DFT results

- Co3(C2O4)(SeO3)2 [C2/m]: Boltzmann equation in the hybrid HSE06 (remark: without scattering by spins) κ_ph anisotropy ratio (max/min, 300 K, HSE06-BTE) 2.32, smallest eigenvalue of κ_lat (HSE06, phonon BTE, T = 300 K) 1.81 W/mK, HSE06 lattice thermal conductivity κ_lat at 300 K, averaged over x, y and z 2.99 W/mK
- AgNi2TeO6 [#1]: Boltzmann equation in the hybrid HSE06 (remark: without scattering by spins, k-mesh untested) κ_ph anisotropy ratio (max/min, 300 K, HSE06-BTE) 1.70, smallest eigenvalue of κ_lat (HSE06, phonon BTE, T = 300 K) 4.10 W/mK, HSE06 lattice thermal conductivity κ_lat at 300 K, averaged over x, y and z 5.68 W/mK
- Li2MnGeO4 [#31]: Boltzmann equation in the hybrid HSE06 (remark: without scattering by spins) κ_ph anisotropy ratio (max/min, 300 K, HSE06-BTE) 2.16, smallest eigenvalue of κ_lat (HSE06, phonon BTE, T = 300 K) 7.38 W/mK, HSE06 lattice thermal conductivity κ_lat at 300 K, averaged over x, y and z 11.3 W/mK
- NiV2Te2O10 [#2]: Boltzmann equation in the hybrid HSE06 (remark: without scattering by spins) κ_ph anisotropy ratio (max/min, 300 K, HSE06-BTE) 1.73, smallest eigenvalue of κ_lat (HSE06, phonon BTE, T = 300 K) 1.80 W/mK, HSE06 lattice thermal conductivity κ_lat at 300 K, averaged over x, y and z 2.61 W/mK